First-principles data

DFT-LDA run on B3 LiCl, neutral Cl vacancy, 54-atom cell, Cl-rich (remark: doubtful: it includes the strain energy of another functional's geometry) finished: defect formation enthalpy ΔHf = 5.01 eV
HSE06 hybrid DFT run on monoclinic Sc₄SiTe₃ (#13), neutral Sc on the Te site (site 2 of 3), 32-atom cell, from the pure elements (remark: doubtful: it includes the strain energy of another functional's geometry) finished: defect formation enthalpy ΔHf = 5.13 eV
r²SCAN+rVV10 run on orthorhombic magnesium hafnium oxide MgHf₂O₅ (#36), neutral H interstitial defect, 32-atom cell, from the pure elements finished: defect formation enthalpy ΔHf = 1.98 eV
r2SCAN meta-GGA run on monoclinic strontium hafnium tin oxide Sr₂HfSnO₆ (#14), neutral Sn on the Sr site, 40-atom cell, from the pure elements finished: defect formation enthalpy ΔHf = 5.15 eV
PET-OMat-S (machine-learned potential) run on tetragonal beryllium nickel silicide BeNi₂Si (#123), neutral Si vacancy, 32-atom cell, from the pure elements finished: defect formation enthalpy ΔHf = 0.76 eV
DFT-LDA run on monoclinic Ti₃CuAl₂ intermetallic (#10), neutral Al vacancy (site 2 of 3), 24-atom cell, from the pure elements (remark: doubtful: it includes the strain energy of another functional's geometry) finished: defect formation enthalpy ΔHf = 3.04 eV
r²SCAN+SOC run on orthorhombic ordered ZnSe₀.₄Te₀.₆ (#44), neutral Te on the Se site, 30-atom cell, from the pure elements (remark: doubtful: it includes the strain energy of another functional's geometry) finished: defect formation enthalpy ΔHf = 0.56 eV
optPBE-vdW run on tetragonal barium nickel ruthenium germanide BaNiRuGe₂ (#119), neutral Ru on the Ni site, 25-atom cell, from the pure elements (remark: doubtful: it includes the strain energy of another functional's geometry) finished: defect formation enthalpy ΔHf = 0.40 eV
rMS-RPBEl run on orthorhombic zirconium iridium platinum silicide Zr₂IrPtSi₂ (#31), neutral Pt on the Si site (next to 3 Ir, 1 Pt and 5 Zr), 24-atom cell, from the pure elements (remark: doubtful: it includes the strain energy of another functional's geometry) finished: defect formation enthalpy ΔHf = 1.51 eV
HSE06+D3(BJ) run on trigonal indium bismuth telluride InBi₄Te₇ (#164), neutral Te vacancy (site 3 of 4), 36-atom cell, from the pure elements (remark: doubtful: it includes the strain energy of another functional's geometry) finished: defect formation enthalpy ΔHf = 2.24 eV
LAK run on KNaZn3O4 (Cm), neutral O vacancy (next to 3 Zn), 27-atom cell, from the pure elements (remark: doubtful: it includes the strain energy of another functional's geometry) finished: defect formation enthalpy ΔHf = 4.18 eV
r2SCAN meta-GGA run on triclinic YMnGeO₅ (#2), neutral Mn on the Ge site, 32-atom cell, from the pure elements finished: defect formation enthalpy ΔHf = 0.61 eV
HSE06 hybrid DFT run on tetragonal Ti₂MnFeRh₂Al₂ (#115), neutral Mn vacancy, 32-atom cell, from the pure elements (remark: doubtful: it includes the strain energy of another functional's geometry) finished: defect formation enthalpy ΔHf = -0.99 eV
HSE06 hybrid DFT run on monoclinic titanium vanadium antimonide Ti₁₀VSb₅ (#5), neutral Ti vacancy (6-fold site), 32-atom cell, from the pure elements (remark: doubtful: it includes the strain energy of another functional's geometry) finished: defect formation enthalpy ΔHf = 1.38 eV
MS0 run on Y5InAl4 (P4/mmm), neutral Al vacancy (site 1 of 2), 40-atom cell, from the pure elements (remark: doubtful: it includes the strain energy of another functional's geometry) finished: defect formation enthalpy ΔHf = 0.83 eV
GGA-PBEsol run on tetragonal ordered Hf₀.₇₅Ti₀.₂₅N (#123), neutral N vacancy (next to 2 Hf and 4 Ti), 32-atom cell, from the pure elements finished: defect formation enthalpy ΔHf = 2.83 eV
GGA-PBEsol run on VPd6Sb (P4/mmm), neutral C interstitial, 32-atom cell, from the pure elements finished: defect formation enthalpy ΔHf = 2.18 eV
PET-OMAD-S (machine-learned potential) run on tetragonal La₈Ir₅Ni intermetallic (#82), neutral Ir vacancy (site 1 of 2), 28-atom cell, from the pure elements finished: defect formation enthalpy ΔHf = 1.10 eV
r²SCAN+D3(BJ)-ATM run on tetragonal titanium sulfide TiS₂ (#87), neutral S vacancy (site 1 of 2), 36-atom cell, Ti-rich finished: defect formation enthalpy ΔHf = -0.30 eV
r2SCAN meta-GGA run on MnCo2Sn (P4/mmm), neutral Co-on-Sn antisite, 32-atom cell, from the pure elements finished: defect formation enthalpy ΔHf = -0.16 eV
r2SCAN meta-GGA run on monoclinic yttrium scandium indium nitride YSc₅InN₇ (#8), neutral N vacancy (site 6 of 7), 28-atom cell, from the pure elements finished: defect formation enthalpy ΔHf = 2.57 eV
GGA-PBEsol run on tetragonal CaPt₇Sb₂P₂ (#139), neutral Sb vacancy, 24-atom cell, from the pure elements finished: defect formation enthalpy ΔHf = 2.68 eV
r2SCAN meta-GGA run on monoclinic platinum silver selenide Pt₂AgSe₄ (#10), neutral Ag vacancy, 28-atom cell, from the pure elements finished: defect formation enthalpy ΔHf = 0.86 eV
PET-OMat-S (machine-learned potential) run on tetragonal zirconium platinum palladium silicide Zr₂Pt₃PdSi₄ (#115), neutral Si vacancy (site 2 of 3), 40-atom cell, from the pure elements finished: defect formation enthalpy ΔHf = 1.35 eV